* orthorhombic DyNiSn (space group Pnma): r2SCAN minimum nickel–tin bond distance d<sub>min</sub> 2.58 Å, minimum dysprosium–nickel bond distance d<sub>min</sub> 2.99 Å
* monoclinic Y<sub>2</sub>Cu<sub>2</sub>Si (space group C2/c): r2SCAN minimum copper–silicon bond distance d<sub>min</sub> 2.47 Å, minimum yttrium–copper bond distance d<sub>min</sub> 2.91 Å
* tetragonal Mg<sub>4</sub>NiAu<sub>3</sub> (space group P4/mmm): r2SCAN minimum magnesium–nickel bond distance d<sub>min</sub> 2.68 Å, minimum magnesium–gold bond distance d<sub>min</sub> 2.78 Å
* rhombohedral barium hexafluoroiridate(IV) (space group R-3m): r2SCAN minimum iridium–fluorine bond distance d<sub>min</sub> 1.94 Å, minimum barium–fluorine bond distance d<sub>min</sub> 2.80 Å
* tetragonal GaZrTe (space group P4/nmm): r2SCAN first-neighbor distance r(Ga–Ga) 2.74 Å, minimum zirconium–tellurium bond distance d<sub>min</sub> 2.93 Å
* tetragonal CaYMgAg (space group P4mm): r2SCAN minimum yttrium–silver bond distance d<sub>min</sub> 3.09 Å, minimum calcium–silver bond distance d<sub>min</sub> 3.26 Å, minimum yttrium–magnesium bond distance d<sub>min</sub> 3.31 Å
* monoclinic Na<sub>4</sub>CoPoO<sub>6</sub> (space group P2/c): r2SCAN+U minimum polonium–oxygen bond distance d<sub>min</sub> 2.03 Å, minimum cobalt–oxygen bond distance d<sub>min</sub> 2.10 Å, minimum sodium–oxygen bond distance d<sub>min</sub> 2.28 Å
* monoclinic Tl<sub>3</sub>Er<sub>2</sub>TmTe<sub>6</sub> (space group C2/m): r2SCAN+rVV10 minimum erbium–tellurium bond distance d<sub>min</sub> 3.05 Å, minimum thulium–tellurium bond distance d<sub>min</sub> 3.05 Å, minimum thallium–tellurium bond distance d<sub>min</sub> 3.43 Å
* cubic RhIrZnSi (space group F-43m): r2SCAN minimum iridium–zinc bond distance d<sub>min</sub> 2.56 Å, minimum rhodium–silicon bond distance d<sub>min</sub> 2.56 Å, minimum rhodium–zinc bond distance d<sub>min</sub> 2.56 Å
* C19H11Cl2MnN3 (space group P-1): r2SCAN+rVV10 minimum carbon–hydrogen bond distance d<sub>min</sub> 1.08 Å, minimum carbon–nitrogen bond distance d<sub>min</sub> 1.32 Å, first-neighbor distance r(C–C) 1.36 Å, minimum manganese–nitrogen bond distance d<sub>min</sub> 2.16 Å, minimum manganese–chlorine bond distance d<sub>min</sub> 2.32 Å
* tetragonal Rb<sub>2</sub>ZnSnTe<sub>4</sub> (space group I-42m): r2SCAN+rVV10 minimum zinc–tellurium bond distance d<sub>min</sub> 2.71 Å, minimum tin–tellurium bond distance d<sub>min</sub> 2.77 Å, first-neighbor distance r(Rb–Rb) 3.58 Å
* monoclinic AcCuPuO<sub>6</sub> (space group C2): r2SCAN minimum copper–oxygen bond distance d<sub>min</sub> 1.94 Å, minimum plutonium–oxygen bond distance d<sub>min</sub> 1.94 Å, minimum actinium–oxygen bond distance d<sub>min</sub> 2.47 Å
* orthorhombic CuNiRhO<sub>4</sub> (space group Imma): r2SCAN+U minimum copper–oxygen bond distance d<sub>min</sub> 1.92 Å, minimum rhodium–oxygen bond distance d<sub>min</sub> 1.99 Å, minimum nickel–oxygen bond distance d<sub>min</sub> 2.02 Å
* monoclinic SrPt<sub>2</sub>Sb<sub>2</sub> (space group C2/m): r2SCAN minimum platinum–antimony bond distance d<sub>min</sub> 2.66 Å, minimum strontium–antimony bond distance d<sub>min</sub> 3.37 Å
* triclinic W<sub>4</sub>PCl<sub>11</sub> (space group P1): r2SCAN+U+rVV10 minimum phosphorus–chlorine bond distance d<sub>min</sub> 2.04 Å, minimum tungsten–chlorine bond distance d<sub>min</sub> 2.45 Å
* monoclinic CdGaWO<sub>5</sub> (space group C2/c): r2SCAN+U minimum gallium–oxygen bond distance d<sub>min</sub> 1.82 Å, minimum tungsten–oxygen bond distance d<sub>min</sub> 1.91 Å, minimum cadmium–oxygen bond distance d<sub>min</sub> 2.20 Å
* orthorhombic Sc<sub>3</sub>IrB<sub>7</sub> (space group Cmcm): r2SCAN first-neighbor distance r(B–B) 1.75 Å, minimum iridium–boron bond distance d<sub>min</sub> 2.24 Å, minimum scandium–boron bond distance d<sub>min</sub> 2.45 Å
* Sc3Ni2In (space group P4/mmm): r2SCAN minimum scandium–nickel bond distance d<sub>min</sub> 2.71 Å, minimum scandium–indium bond distance d<sub>min</sub> 3.13 Å
* tetragonal TiNiZn<sub>2</sub> (space group I4/mmm): r2SCAN minimum titanium–nickel bond distance d<sub>min</sub> 2.49 Å, minimum nickel–zinc bond distance d<sub>min</sub> 2.55 Å, first-neighbor distance r(Zn–Zn) 2.64 Å
* triclinic CsPuHCl<sub>6</sub> (space group P1): r2SCAN+U minimum hydrogen–chlorine bond distance d<sub>min</sub> 1.35 Å, minimum plutonium–chlorine bond distance d<sub>min</sub> 2.54 Å, minimum cesium–chlorine bond distance d<sub>min</sub> 3.57 Å
* K₂Pd₃US₆ (space group Fmmm, No. 69): r2SCAN minimum palladium–sulfur bond distance d<sub>min</sub> 2.35 Å, minimum uranium–sulfur bond distance d<sub>min</sub> 2.72 Å, minimum potassium–sulfur bond distance d<sub>min</sub> 3.21 Å
* monoclinic SrAgGa (space group C2/m): r2SCAN first-neighbor distance r(Ga–Ga) 2.53 Å, minimum silver–gallium bond distance d<sub>min</sub> 2.73 Å, minimum strontium–silver bond distance d<sub>min</sub> 3.26 Å
* monoclinic Ca<sub>8</sub>Mg<sub>2</sub>Ag (space group C2/m): r2SCAN minimum calcium–silver bond distance d<sub>min</sub> 3.02 Å, minimum calcium–magnesium bond distance d<sub>min</sub> 3.34 Å
* L21 Ru<sub>2</sub>VGe: r2SCAN minimum ruthenium–germanium bond distance d<sub>min</sub> 2.59 Å, minimum ruthenium–vanadium bond distance d<sub>min</sub> 2.59 Å
* tetragonal UNp<sub>4</sub>S<sub>10</sub> (space group I4/m): r2SCAN minimum neptunium–sulfur bond distance d<sub>min</sub> 2.81 Å, minimum uranium–sulfur bond distance d<sub>min</sub> 2.82 Å
* monoclinic Fe<sub>2</sub>NbBr<sub>8</sub> (space group C2/m): r2SCAN+U+rVV10 minimum iron–bromine bond distance d<sub>min</sub> 2.33 Å, minimum niobium–bromine bond distance d<sub>min</sub> 2.59 Å
* orthorhombic CsCuHfTe<sub>2</sub>S (space group Cmcm): r2SCAN+rVV10 minimum copper–sulfur bond distance d<sub>min</sub> 2.33 Å, minimum copper–tellurium bond distance d<sub>min</sub> 2.57 Å, minimum hafnium–sulfur bond distance d<sub>min</sub> 2.65 Å, minimum cesium–tellurium bond distance d<sub>min</sub> 3.56 Å
* monoclinic CuCo(PO<sub>4</sub>)<sub>2</sub> (space group P2<sub>1</sub>/m): r2SCAN+U minimum phosphorus–oxygen bond distance d<sub>min</sub> 1.50 Å, minimum copper–oxygen bond distance d<sub>min</sub> 1.81 Å, minimum cobalt–oxygen bond distance d<sub>min</sub> 1.91 Å
* orthorhombic Cs<sub>2</sub>KU<sub>2</sub>O<sub>7</sub> (space group Cmcm): r2SCAN+U minimum uranium–oxygen bond distance d<sub>min</sub> 1.95 Å, minimum potassium–oxygen bond distance d<sub>min</sub> 3.01 Å, minimum cesium–oxygen bond distance d<sub>min</sub> 3.10 Å
* cubic TaMn<sub>4</sub>Ir (space group F-43m): r2SCAN first-neighbor distance r(Mn–Mn) 2.40 Å, minimum manganese–iridium bond distance d<sub>min</sub> 2.85 Å, minimum tantalum–manganese bond distance d<sub>min</sub> 2.86 Å
* monoclinic V<sub>2</sub>CoGe (space group P2<sub>1</sub>/m): r2SCAN minimum vanadium–cobalt bond distance d<sub>min</sub> 2.40 Å, minimum vanadium–germanium bond distance d<sub>min</sub> 2.53 Å
* orthorhombic CaIr<sub>2</sub>Al<sub>10</sub> (space group Cmcm): r2SCAN minimum iridium–aluminum bond distance d<sub>min</sub> 2.57 Å, first-neighbor distance r(Al–Al) 2.66 Å, minimum calcium–aluminum bond distance d<sub>min</sub> 3.14 Å